We ran r2SCAN+SOC on RaRe2O8 (P-3m1) and found that its valence spin splitting is 0.00 meV, its valence spin splitting coefficient α is 0.00 eV Å, its conduction spin splitting is 0.00 meV and its conduction spin splitting coefficient α is 0.00 eV Å.